First-principles data

r2SCAN with semicore states predicts that an In atom (bonded to 6 O at 2.11 to 2.34 Å) in amorphous In-Ga-Zn oxide (In:Ga:Zn = 2:2:1) (defect-free, quenched sample 7) (remark: such values missed their lab check, which had only other elements; a learned potential made the glass) has a C_Q (e²qQ/h) of ¹¹⁵In of 168 MHz. r2SCAN predicts that an In atom (bonded to 5 O; 3.74 Å from the defect) at an O vacancy (charge +2; the missing O was bonded to 1 In, 1 Ga and 2 Zn; nearest metals Zn at 2.3 Å, In at 2.7 Å, Zn at 2.7 Å, Ga at 2.9 Å and Ga at 3.3 Å) in amorphous In-Ga-Zn oxide (In:Ga:Zn = 3:1:2) (remark: such values missed their lab check, which had only other elements; a learned potential made the glass) has a C_Q (e²qQ/h) of ¹¹⁵In of 242 MHz and a quadrupolar asymmetry parameter ηQ of 0.57. LAK on r2SCAN geometries gives an In atom (bonded to 6 O at 2.13 to 2.29 Å) in In₂O₃ (amorphous) (non-defective cell, melt-quench realization 2) (remark: such values missed their lab check, which had only other elements; a learned potential made the glass) a C_Q (e²qQ/h) of ¹¹⁵In of -199 MHz. LAK on r2SCAN geometries predicts that an In atom (bonded to 5 O; to 6 O without the defect; 3.95 Å from the defect) at interstitial H (charge -1; as a hydroxyl; nearest metals Ga at 2.4 Å, Ga at 2.4 Å, Ga at 2.6 Å, In at 2.9 Å and In at 3.1 Å) in amorphous InGaO_x (In/Ga = 1/1) (remark: such values missed their lab check, which had only other elements; a learned potential made the glass; it may ionize in a larger cell; metals trap two of the electrons, and in HSE06 such forms are almost never as stable as charge +1; includes a lasting rearrangement of the glass) has a C_Q (e²qQ/h) of ¹¹⁵In of -298 MHz. LAK on r2SCAN geometries gives an In atom (bonded to 6 O; 2.47 Å from the defect) at interstitial H (charge -1; as a hydroxyl; nearest metals In at 2.5 Å, In at 2.6 Å, In at 2.6 Å, Ga at 2.9 Å and In at 3.0 Å) in amorphous In-Ga-Zn oxide (In:Ga:Zn = 1:2:1) (remark: such values missed their lab check, which had only other elements; a learned potential made the glass; it may ionize in a larger cell; metals trap two of the electrons, and in HSE06 such forms are almost never as stable as charge +1; includes a lasting rearrangement of the glass) a C_Q (e²qQ/h) of ¹¹⁵In of -211 MHz. r2SCAN predicts that an In atom (with a share of the trapped electrons; neighbours O at 2.16, 2.19, 2.19, 2.25 and 2.55 Å; nearest metal Zn at 2.63 Å; 2.0 Å from the defect) at an O vacancy (charge 0; the missing O was bonded to 1 In, 1 Ga and 2 Zn; nearest metals Zn at 1.8 Å, Ga at 1.9 Å, In at 2.0 Å, Zn at 2.5 Å and Zn at 3.7 Å) in a-InGaZnO₄ (cooling rate 270 K/ps) (remark: such values missed their lab check, which had only other elements; a learned potential made the glass) has a C_Q (e²qQ/h) of ¹¹⁵In of -185 MHz and a quadrupolar asymmetry parameter ηQ of 0.83. r2SCAN with semicore states predicts that an In atom (bonded to 6 O at 2.14 to 2.26 Å) in amorphous In-Ga-Zn oxide (In:Ga:Zn = 5:1:6) (defect-free, quenched sample 4) (remark: such values missed their lab check, which had only other elements; a learned potential made the glass) has a C_Q (e²qQ/h) of ¹¹⁵In of 154 MHz. HSE06 on r2SCAN geometries predicts that an In atom (bonded to 6 O; 2.62 Å from the defect) at interstitial H (charge -1; as a hydroxyl; nearest metals Zn at 2.3 Å, In at 2.5 Å, In at 2.6 Å, In at 2.6 Å and In at 2.8 Å) in In-Ga-Zn oxide (amorphous, 4:1:1 metal atomic ratio) (remark: such values missed their lab check, which had only other elements; a learned potential made the glass; it may ionize in a larger cell; metals trap two of the electrons, and in HSE06 such forms are almost never as stable as charge +1; the sign means little, as η is near 1) has a C_Q (e²qQ/h) of ¹¹⁵In of -126 MHz. LAK on r2SCAN geometries gives an In atom (bonded to 5 O at 2.01 to 2.27 Å) in amorphous InZnO_x (In/Zn = 2/1) (non-defective cell, melt-quench realization 1) (remark: such values missed their lab check, which had only other elements; a learned potential made the glass) a C_Q (e²qQ/h) of ¹¹⁵In of -255 MHz. HSE06 on r2SCAN geometries predicts that an In atom (bonded to 6 O at 2.13 to 2.22 Å) in In-Ga-Zn oxide (amorphous, 10:1:1 metal atomic ratio) (non-defective cell, melt-quench realization 3) (remark: such values missed their lab check, which had only other elements; a learned potential made the glass) has a C_Q (e²qQ/h) of ¹¹⁵In of 150 MHz. HSE06 on r2SCAN geometries gives an In atom (bonded to 6 O; to 7 O without the defect; 2.37 Å from the defect) at an O vacancy holding one H (charge -1; as H on metal; the missing O was bonded to 3 In and 1 Zn; nearest metals Ga at 1.6 Å, In at 1.7 Å, In at 2.4 Å, Zn at 3.0 Å and In at 3.6 Å) in In-Ga-Zn oxide (amorphous, 2:1:1 metal atomic ratio) (remark: such values missed their lab check, which had only other elements; a learned potential made the glass; metals trap two of the electrons, and in HSE06 such forms are almost never as stable as charge +1) a C_Q (e²qQ/h) of ¹¹⁵In of 185 MHz. r2SCAN predicts that an In atom (bonded to 5 O; 3.19 Å from the defect) at an O vacancy holding one H (charge +1; as H on metal; the missing O was bonded to 2 In and 1 Ga; nearest metals Ga at 1.7 Å, In at 2.2 Å, In at 2.3 Å, Zn at 2.7 Å and Zn at 3.5 Å) in In-Ga-Zn oxide (amorphous, 4:2:3 metal atomic ratio) (remark: such values missed their lab check, which had only other elements; a learned potential made the glass) has a C_Q (e²qQ/h) of ¹¹⁵In of 210 MHz and a quadrupolar asymmetry parameter ηQ of 0.38.